Computed values

Compound, Symmetry, System, Theory, Remark, Formation energy [eV atom⁻¹]
InBi, P-6m2, -, r2SCAN, -, 0.1
Ag3InTiSe4, P-43m, -, HSE06, -, -0.6
Co4PdNi, P-6m2, -, BEEF-vdW, doubtful: it includes the strain energy of another functional's geometry, 0.1
ScOCl, Pmmn, "two-dimensional structure, 1L", rVV10, -, -3.1